Computed values

We ran PET-MAD-S 1.6 (machine-learned potential) on InB2AsSb2 in I-4m2, tetragonal and found that its lowest optical phonon frequency at Γ (imaginary shown as negative) is 37.43 1/cm.

When ordered Cd0.5Hg0.5S in P-4m2, tetragonal is calculated with DFT (PBEsol), the lowest optical phonon frequency at Γ (imaginary shown as negative) is 35.24 1/cm.

When zinc-blende FeN in F-43m, cubic (uniaxial [110] strain of +1.6%, laterally clamped) is calculated with PET-OMat-S (machine-learned potential), the lowest optical phonon frequency at Γ (imaginary shown as negative) is 587.9 1/cm.

We ran r2SCAN meta-GGA on Ga3AsP2O12 in C2 (+1.6% biaxial strain in the (100) plane) and found that its lowest optical phonon frequency at Γ (imaginary shown as negative) is 47.66 1/cm, its orientationally averaged electronic relative permittivity εr,∞ is 2.679 and its direction-averaged n(0) is 1.637.

When Co3PtGeSi3 in Pm, monoclinic is calculated with MACE-MPA-0 (machine-learned potential), the lowest optical phonon frequency at Γ (imaginary shown as negative) is 94.87 1/cm.

We ran SevenNet-0 (machine-learned potential) on Cd6PAs3 in R-3m and found that its lowest optical phonon frequency at Γ (imaginary shown as negative) is -51.94 1/cm.

We ran PET-MAD-S 1.6 (machine-learned potential) on TiSiO4 in Cmmm, orthorhombic (-1.5% equibiaxial strain in (001)) and found that its lowest optical phonon frequency at Γ (imaginary shown as negative) is 126.7 1/cm.

We ran PET-MAD-S 1.6 (machine-learned potential) on a 2D sheet of BiSbTe3 (isotropic in-plane strain of +0.5%) and found that its lowest optical phonon frequency at Γ (imaginary shown as negative) is 40.03 1/cm.

When GeGaSbSe4 in I-4m2, tetragonal is calculated with MACE-MPA-0 (machine-learned potential), the lowest optical phonon frequency at Γ (imaginary shown as negative) is -77.09 1/cm.

We ran MACE-MPA-0 (machine-learned potential) on SnSiC2 in P-4m2 (on the lattice of GeSiC2) and found that its lowest optical phonon frequency at Γ (imaginary shown as negative) is 200.3 1/cm.

When WTi in Pm-3m, cubic (uniaxial [111] strain of +2.4%, laterally clamped) is calculated with DFT (PBEsol), the lowest optical phonon frequency at Γ (imaginary shown as negative) is 234.9 1/cm.

We ran PET-OMat-S (machine-learned potential) on ZnSc3 in Pm-3m, cubic and found that its lowest optical phonon frequency at Γ (imaginary shown as negative) is 122.8 1/cm.

When Hf2InGa2N5 in R-3m, rhombohedral is calculated with SevenNet-l3i5 (machine-learned potential), the lowest optical phonon frequency at Γ (imaginary shown as negative) is -107.8 1/cm.

When delafossite InCuO2 is calculated with DFT (PBE), the lowest optical phonon frequency at Γ (imaginary shown as negative) is 117.1 1/cm.

We ran MACE-MPA-0+D3(BJ) (machine-learned potential) on AlInO3 in R3c, rhombohedral and found that its lowest optical phonon frequency at Γ (imaginary shown as negative) is 140.2 1/cm.

We ran DFT (PBE) on Sn2Na2O5 in P4/mmm, tetragonal and found that its lowest optical phonon frequency at Γ (imaginary shown as negative) is -49.73 1/cm.